Computed values

DFT (r2SCAN) gives Sc8TiGa2 (C2/m) a magnetic moment per atom of 0.00 μB/atom.
r²SCAN+rVV10 gives Y4NCl6 (Pbam) a magnetic moment per atom of 0.04 μB/atom.
DFT (r2SCAN) predicts that Ti3V2Ga6 (Pmmn) has a magnetic moment per atom of 0.00 μB/atom.
DFT (r2SCAN) gives Hf2TiCo2Si3 (Cmcm) a magnetic moment per atom of 0.00 μB/atom.
r²SCAN+U predicts that Mn(SO4)Cl (C2/c) has a magnetic moment per atom of 0.00 μB/atom.
r²SCAN+rVV10 gives SrInPuBr6 (P-31c) a magnetic moment per atom of 0.56 μB/atom.
DFT (r2SCAN) predicts that Cr3N2 (C2/m) has a magnetic moment per atom of 0.00 μB/atom.
DFT (r2SCAN) gives CoNi3Pt4 (I4/mmm) a magnetic moment per atom of 0.81 μB/atom.